We ran BEEF-vdW on Fe3Ru5Co2Ni4 in Amm2, No. 38 (remark: doubtful: it includes the strain energy of another functional's geometry) and found that its formation energy referenced to the Fmm2 phases of Fe4CoNi2 and Ru4CoNi2 is 50.30 meV atom⁻¹.